gaseous OsBr (name: osmium monobromide) was studied in ωB97M-V//ωB97X-D3(BJ), where its Os 6s share of the orbital emptied by vertical ionization equals 51 %, its Os 5d share of the orbital emptied by vertical ionization equals 47 % and its root-mean-square radius of the orbital emptied by vertical ionization equals 1.5 Å.